Computed values

Task: estimate the HSE06 hybrid DFT result for rhombohedral perovskite AlLaO<sub>3</sub> ([1-100]–[11-20] shear strain: +2.4%).
Answer: electron effective mass m* 0.54 mₑ

Task: estimate the HSE06+D3(BJ) result for ordered FeW<sub>0.5</sub>Mo<sub>0.5</sub>S<sub>4</sub> in Imm2.
Answer: calculated E<sub>g</sub> 0.00 eV

Q: What does DFT (PBEsol) give for Al<sub>4</sub>Ag<sub>5</sub>Mg in P4/mmm?
A: The lowest zone-centre optic mode frequency (negative when imaginary) is 46.90 cm⁻¹.

Q: What does PBEsol+D3(BJ) give for Al2Si2S5O in Cm (remark: doubtful: it includes the strain energy of another functional's geometry)?
A: The enthalpy of formation is -1.18 eV atom⁻¹.

Q: What does PET-OMat-S (machine-learned potential) give for In<sub>3</sub>Zn<sub>5</sub>La<sub>2</sub> in P-4m2?
A: The C<sub>44</sub> is 19.44 GPa, the Poisson's ratio (Hill) is 0.330, the v<sub>L</sub> (polycrystal) is 3.584 km s⁻¹, the polycrystalline shear wave velocity is 1.806 km s⁻¹ and the Debye temperature (elastic) is 212.8 K.

Q: What does HSE06 hybrid DFT give for SnMn<sub>2</sub>ZnO<sub>6</sub> in R3 (alternating spin-up and spin-down (0001) planes)?
A: The net magnetization is 0.20 μB per atom.

Q: What does rVV10 give for MoFeSe<sub>4</sub>Cl in P4/nmm?
A: The net magnetization is 0.00 μB per atom.

Q: What does MACE-MPA-0 (machine-learned potential) give for Pt<sub>2</sub>Co<sub>4</sub>Fe<sub>2</sub>Mn in P3m1 (+2% biaxial strain parallel to (0001))?
A: The strain energy is 9.785 meV atom⁻¹ and the mean in-plane stress σ<sub>∥</sub> (positive = tensile) is 5.877 GPa.

Q: What does DFT-LDA give for CdPb<sub>4</sub>S<sub>3</sub>Se<sub>2</sub> in R3m?
A: The electron effective mass m* is 0.14 mₑ.

Q: What does MACE-MPA-0 (machine-learned potential) give for Al<sub>6</sub>NiTi in C2/m (C2/m configuration, 83% heteroatomic pairs)?
A: The enthalpy of formation is -0.28 eV atom⁻¹.

Task: estimate the HSE06+D3 result for C<sub>4</sub>H<sub>11</sub>NO<sub>2</sub>S in Pmn2<sub>1</sub>.
Answer: calculated E<sub>g</sub> 7.79 eV

Task: estimate the r²SCAN+rVV10 result for Fe<sub>2</sub>Pb<sub>3</sub>O<sub>4</sub>Cl<sub>2</sub> in I4/mmm.
Answer: average DOS within approximately ±0.4 eV of the Fermi level 0.254 states/eV per atom, spin polarization near E<sub>F</sub> -78.52 % and maximum site-projected spin moment 3.588 Bohr magnetons

Q: What does optB88-vdW give for Ba2SrScO6 in Fm-3m?
A: The average volume per atom is 17.2 A^3/atom.

Task: estimate the r2SCAN meta-GGA result for ordered Cd<sub>0.5</sub>Hg<sub>0.25</sub>Zn<sub>0.25</sub>S in Pm.
Answer: harmonic average of the effective mass of holes over crystal directions 0.363 mₑ

Task: estimate the PET-OMat-S (machine-learned potential) result for Tc<sub>3</sub>Si<sub>2</sub>Te<sub>6</sub> in P-31c.
Answer: bulk elastic modulus 63 GPa

Task: estimate the DFT-LDA result for NiPd<sub>2</sub>HfGe<sub>2</sub> in P-4m2.
Answer: average DOS within approximately ±0.2 eV of the Fermi level 0.635 states/eV per atom

Task: estimate the HSE06 hybrid DFT result for CsScSe<sub>2</sub>O<sub>8</sub> in P-3m1.
Answer: electron effective mass m* 0.61 mₑ

Task: estimate the r2SCAN meta-GGA result for Co<sub>3</sub>NbB<sub>2</sub> in P6/mmm.
Answer: average volume per atom 9.7 A^3/atom

Q: What does MACE-MPA-0 (machine-learned potential) give for Ni<sub>3</sub>PtSr<sub>2</sub> in R-3m?
A: The C<sub>44</sub> is 36.14 GPa, the Poisson's ratio (Hill) is 0.312, the v<sub>L</sub> (polycrystal) is 4.027 km s⁻¹, the polycrystalline shear wave velocity is 2.106 km s⁻¹ and the Debye temperature (elastic) is 267.8 K.

Q: What does DFT (PBEsol) give for PdTi<sub>4</sub>Hf<sub>2</sub>Sb in Pm?
A: The average DOS within approximately ±0.2 eV of the Fermi level is 0.959 states/eV per atom.

Q: What does SevenNet-l3i5 (machine-learned potential) give for ReRbF<sub>6</sub> in R-3m?
A: The Hill shear modulus is 4.71 GPa, the E<sub>VRH</sub> is 12.93 GPa, the Poisson's ratio (Hill) is 0.373, the v<sub>L</sub> (polycrystal) is 2.289 km s⁻¹, the polycrystalline shear wave velocity is 1.028 km s⁻¹ and the Debye temperature (elastic) is 131.8 K.

Task: estimate the rVV10 result for C10H8N2Se2 in P21/c (on the lattice of C10H8N2S2).
Answer: mean NN distance 1.258 Å and average nearest-neighbor distance at the 2-coordinate Se site 1.916 Å

Task: estimate the DFT (PBEsol) result for Re<sub>3</sub>TaTi in Fmm2 (-1.2% biaxial strain parallel to (001)).
Answer: average volume per atom 15.0 A^3/atom

Task: estimate the DFT-LDA result for C12H12N2Te2 in P-1 (at 6 GPa).
Answer: harmonic average of the effective mass of holes over crystal directions 0.734 mₑ